{"formula": "K2ClBr", "sg": "R-3m", "case": "(11-20) surface plane, 9.2 Å thick film", "xc": "DFT-PBE", "average nearest-neighbor distance ⟨dNN⟩ [angstrom]": 3.122, "separation of the film's two opposite outermost atomic planes [angstrom]": 7.112, "shortest interatomic distance d_min [angstrom]": 3.073}
{"formula": "Fe2N", "sg": "Pbcn", "case": "(001) surface, 4.7 Å film", "xc": "DFT-PBE", "average nearest-neighbor distance ⟨dNN⟩ [angstrom]": 1.874, "separation of the film's two opposite outermost atomic planes [angstrom]": 3.001, "shortest interatomic distance d_min [angstrom]": 1.873}
{"formula": "AlCu", "case": "(110) film, approximately 8 Å thick, with In on the outermost Al sites", "xc": "DFT-PBEsol", "average nearest-neighbor distance ⟨dNN⟩ [angstrom]": 2.559, "z_max − z_min of the atomic positions [angstrom]": 7.094, "substituent–host nearest-neighbor distance in the film [angstrom]": 2.696}
{"formula": "L10 CoPt", "sg": "P4/mmm", "case": "(110) surface, 9.5 Å film", "xc": "DFT-PBE", "average nearest-neighbor distance ⟨dNN⟩ [angstrom]": 2.607, "separation of the film's two opposite outermost atomic planes [angstrom]": 7.584, "shortest interatomic distance d_min [angstrom]": 2.583}
{"formula": "In4AlP3Sb2", "sg": "R3m", "case": "(010) surface plane, 4.3 Å thick film", "xc": "DFT-PBEsol", "average nearest-neighbor distance ⟨dNN⟩ [angstrom]": 2.500, "separation of the film's two opposite outermost atomic planes [angstrom]": 3.258, "shortest interatomic distance d_min [angstrom]": 2.326}
{"formula": "MoSeTe", "sg": "P3m1", "case": "sheet, N = 2 layers", "xc": "rev-vdW-DF2", "average nearest-neighbor distance ⟨dNN⟩ [angstrom]": 2.610, "z_max − z_min of the atomic positions [angstrom]": 10.11, "mean interlayer d-spacing [angstrom]": 6.537}
{"formula": "ZrTi3", "sg": "P6_3/mmc", "case": "(0001) surface plane, 7.0 Å thick film", "xc": "DFT-PBEsol", "average nearest-neighbor distance ⟨dNN⟩ [angstrom]": 2.823, "separation of the film's two opposite outermost atomic planes [angstrom]": 4.594, "shortest interatomic distance d_min [angstrom]": 2.796}
{"formula": "MgSiN2 (magnesium silicon nitride)", "sg": "R3m", "case": "(11-20) surface plane, 6.2 Å thick film", "xc": "DFT-PBEsol", "average nearest-neighbor distance ⟨dNN⟩ [angstrom]": 1.761, "separation of the film's two opposite outermost atomic planes [angstrom]": 5.156, "shortest interatomic distance d_min [angstrom]": 1.631}
{"formula": "Zn4S3Se", "sg": "P3m1", "case": "(11-20) surface plane, 3.8 Å thick film", "xc": "DFT-r2SCAN", "average nearest-neighbor distance ⟨dNN⟩ [angstrom]": 2.262, "separation of the film's two opposite outermost atomic planes [angstrom]": 2.512, "shortest interatomic distance d_min [angstrom]": 2.243}
{"formula": "CaPd2As2", "sg": "I4/mmm", "case": "(100) surface plane, 8.6 Å thick film", "xc": "DFT-r2SCAN", "average nearest-neighbor distance ⟨dNN⟩ [angstrom]": 2.579, "separation of the film's two opposite outermost atomic planes [angstrom]": 6.944, "shortest interatomic distance d_min [angstrom]": 2.437}
{"formula": "La2Ni2In", "sg": "P4/mbm", "case": "(100) surface plane, 11.3 Å thick film", "xc": "DFT-PBEsol", "average nearest-neighbor distance ⟨dNN⟩ [angstrom]": 2.677, "separation of the film's two opposite outermost atomic planes [angstrom]": 10.09, "shortest interatomic distance d_min [angstrom]": 2.434}
{"formula": "AlBNSb", "sg": "R3m", "case": "(11-20) surface, 10.2 Å film", "xc": "DFT-PBEsol", "average nearest-neighbor distance ⟨dNN⟩ [angstrom]": 1.793, "separation of the film's two opposite outermost atomic planes [angstrom]": 9.618, "shortest interatomic distance d_min [angstrom]": 1.413}